Au3SrGe in P4mm by r²SCAN with spin-orbit coupling -> average band spin splitting at the Fermi energy calculated with r2SCAN 164 meV